Calculated properties

| Compound | Symmetry | System | Theory | Remark | Result |
|---|---|---|---|---|---|
| wolfram | Im3̄m | Si dissolved | DFT-r2SCAN | this method missed its lab check on differences between solutes | equilibrium Ea for diffusion via vacancies, from the ground-state site 5.23 eV |
| dissociation of adsorbed AlClI₃ into adsorbed AlI₃ and Cl on the Al/Rh-terminated RhAl(110) surface | - | - | r2SCAN+rVV10//rev-vdW-DF2 | this method puts whole depositions too far uphill | ΔEr (each adsorbed species calculated separately) -0.40 eV |